Simulation summary

| crystal | space group | case | theory | remark | result |
|---|---|---|---|---|---|
| NbHf₂C₃(001) surface | I4/mmm | film 6.8 angstroms in thickness | PBEsol | - | surface formation energy 1.93 J m⁻² |
| TiHfMg₂N₄ | P2/m | - | HSE06 | - | calculated largest spacing between adjacent energy levels near the Fermi level 1.586 eV; calculated HOMO-LUMO energy gap ΔEHL 1.586 eV |
| TiWMoAl9 | Fmm2 | neutral Al vacancy (next to 8 Al, 2 Mo and 2 Ti), 36-atom cell | r2SCAN | - | avg. 1NN radial relaxation around the defect (+ outward, − inward) -0.048 Å; largest displacement magnitude among host-lattice atoms 0.205 Å |
| Al₂AuTi₃(010) surface | Cmmm | film 5.9 angstroms in thickness | SevenNet-l3i5 (machine-learned potential) | - | surface formation energy 1.45 J m⁻² |
| Ga₄Zn₃PtCa₂ | P-4m2 | Sr_Ca, 1/8 substitution | r2SCAN | - | cell length a 4.216 Å; c 10.66 Å; average distance from the dopant site to its 16 nearest neighbors 3.335 Å; change in average atomic volume 0.868 % |
| WSTe | Imm2 | - | HSE06+D3(BJ) | - | effective mass of electrons 0.46 m_e |
| PdP₃ | Im-3 | B_P, 1/24 substitution | SevenNet-0 (machine-learned potential) | - | energy of substitution 0.88 eV |
| TiNb5CoNi5 | Imm2 | - | r2SCAN | - | E_form -0.16 eV per atom |
| VNb₂TaN₄ | P-6m2 | Cr_V, 1/4 substitution | MS-PBEl | - | electronic DOS in a window of about ±0.4 eV centered on the Fermi energy 0.166 states/eV per atom |
| Hf2Pt3Pd | P4mm | (110) surface, 9.7 Å film | r2SCAN | doubtful | electronic DOS in a window of about ±0.2 eV centered on the Fermi energy 0.351 states/eV per atom |
| LaY2Pd9 | P4/mmm | - | r2SCAN | - | electronic DOS in a window of about ±0.4 eV centered on the Fermi energy 0.395 states/eV per atom |
| Ga₄InAs₂Sb₃ | Cm | As_Ga× (next to 1 As and 3 Sb), 30-atom simulation cell, with respect to the elemental phases | PBEsol | - | defect formation enthalpy ΔHf 1.53 eV |
| Ta₂Hf₂C₃N | Pmmm | N_C× (next to 2 Hf and 4 Ta), calculated in a cell of 32 atoms | PBEsol | - | electronic DOS in a window of about ±0.4 eV centered on the Fermi energy 0.263 states/eV per atom |
| RuV₈ | I4/mmm | - | MACE-MPA-0 (machine-learned potential) | - | average volume per atom 13.4 Å^3/atom |
| TaFePt2 | I4/mmm | neutral Fe vacancy, 36-atom cell, from the pure elements | r2SCAN | - | defect formation enthalpy ΔHf 1.06 eV |
| Al₅N₄As | Cm | V_N× (site 1 of 2), calculated in a cell of 30 atoms | PBEsol | - | electronic DOS in a window of about ±0.4 eV centered on the Fermi energy 0.098 states/eV per atom |
| SrBaTe₂(11-20) surface | R3m | film 7.0 angstroms in thickness | HSE06 | - | electron affinity 2.10 eV |
| InNi₃ | P6₃/mmc | Ru_In, 1/6 substitution | HSE06 | doubtful: the cells may be in different spin or electronic states, so their differences needn't come from the stated change | electronic DOS in a window of about ±0.4 eV centered on the Fermi energy 0.273 states/eV per atom; spin polarization near EF -14.90 %; net magnetic moment of the simulation cell (spin only) 15.59 μ_B; highest spin magnetic moment among all atomic sites 1.935 μ_B |
| ZnMgBe₂Ge₄N₈ | Pm | - | HSE06 | doubtful: two programs disagree under PBEsol | E_form -0.48 eV per atom |
| Al₂Ga₆P₃As₅ | Pm | As_Al× (site 2 of 2), calculated in a cell of 32 atoms | HSE06 | - | calculated largest spacing between adjacent energy levels near the Fermi level 0.336 eV; calculated HOMO-LUMO energy gap ΔEHL 0.336 eV |
| Ti₂As | P31m | V_As× (site 2 of 2), calculated in a cell of 54 atoms | TM | - | electronic DOS in a window of about ±0.4 eV centered on the Fermi energy 0.833 states/eV per atom |
| AlCuCaBa | R3m | Zn_Al, 1/7 substitution | r2SCAN | - | energy of substitution 0.05 eV |
| AlLaSi₂(11-20) surface | P-3m1 | film 10.4 angstroms in thickness | rev-vdW-DF2 | doubtful: it includes the strain energy of another functional's geometry | surface formation energy 1.07 J m⁻² |
| Ga₄CuRh₃Sr₂ | P-4m2 | Rh_Ga× (site 3 of 3), calculated in a cell of 30 atoms | r2SCAN | - | avg. 1NN radial relaxation around the defect (+ outward, − inward) -0.045 Å; largest displacement magnitude among host-lattice atoms 0.200 Å |
| VZr₄CN₄ | P1 | Vac_N× (site 4 of 4), calculated in a cell of 30 atoms | LDA | - | electronic DOS in a window of about ±0.4 eV centered on the Fermi energy 0.423 states/eV per atom |
| Zn₃Hg₂S₃Se₂ | R3m | - | PBE0 | - | calculated largest spacing between adjacent energy levels near the Fermi level 1.522 eV; calculated HOMO-LUMO energy gap ΔEHL 1.522 eV |
| MoW₃NbC₅ | P3m1 | V_C× (site 3 of 5), 40-atom simulation cell, with respect to the elemental phases | r2SCAN | - | defect formation enthalpy ΔHf 2.64 eV |
| TaTiW2Mo2 | I4/mmm | - | EAM (force field) | - | incompressibility 233 GPa |
| ScInGa2N4 | C2/m | neutral Ga vacancy, 32-atom cell | revPBE0 | doubtful: the moment doesn't fit the electron count, so bands are partly filled on this k-mesh | calculated largest spacing between adjacent energy levels near the Fermi level 2.203 eV; calculated HOMO-LUMO energy gap ΔEHL 0.000 eV; net magnetic moment of the simulation cell (spin only) 2.25 μ_B; highest spin magnetic moment among all atomic sites 0.531 μ_B |
| MoMnP₂(11-20) surface | P6₃/mmc | film 6.4 angstroms in thickness | PBEsol | - | surface formation energy 2.38 J m⁻² |
| Ag₂LaSi₂ | I4/mmm | Al_Si, 1/10 substitution | r2SCAN | - | electronic DOS in a window of about ±0.4 eV centered on the Fermi energy 0.275 states/eV per atom |
| LaBa₈(100) surface | I4/mmm | film 19.0 angstroms in thickness | r2SCAN+SOC | - | electronic DOS in a window of about ±0.2 eV centered on the Fermi energy 1.946 states/eV per atom |